Simulation summary

Compound & Space group & System & Method & Remark & Result \\
\hline
Y₈Ge₅S & No. 82 & - & r²SCAN & - & cell parameter a 8.739 angstrom; lattice parameter c 8.852 angstrom \\
In₈RhCa₂ & No. 123 & v_In× defect (site 3 of 3), pure-element reservoirs, 33-atom supercell & r²SCAN+D3(BJ)-ATM & doubtful & ΔE_f 1.24 eV \\
(11-20)-oriented Al₆Cu₃Rh surface & No. 156 & thickness t = 8.3 Å & r²SCAN+D3(BJ) & - & calculated band gap 0.00 eV \\
ZnGeO₃ ilmenite & - & Nb_Ge defect, 12.5% Nb substitution & GAM & - & total magnetic moment per cell 0.925 μ_B; highest spin moment of any atom 0.670 μ_B \\
FeSc₃Si₃ & No. 12 & Co_Fe defect, 1 in every 6 substituted & PET-OMat-S (machine-learned potential) & - & ΔE_sub -0.36 eV \\
AuCuGe4P4 & P2/c & - & PBEsol & - & ΔH_f 0.10 eV/atom \\
TiBa₂Se₄ & - & (100) film, thickness: approx. 7 Å, indexing: ordered cell & vdW-DF3-opt1 & doubtful: the smearing may have much effect on the result & electron affinity (EA) 4.30 eV \\
Ga₄Co₅Mn & No. 123 & - & PBEsol+DMFT & - & largest screened d-shell local moment in the paramagnetic phase 3.440 μ_B; largest equal-time local magnetic moment of any d shell 3.623 μ_B \\